{"compound": "AuCoSn6", "space_group": "R-3", "method": "r²SCAN", "volume [Å³ per atom]": 24.0}
{"compound": "CCl2F3I", "space_group": "Cmce", "system": "-1.2% uniaxial strain along [001]", "method": "r2SCAN+D3(BJ)-ATM", "directionally averaged hole effective mass (harmonic mean) [m0]": 1.413, "strain energy Es [meV atom⁻¹]": 0.082, "uniaxial stress (tension positive) [GPa]": -0.096}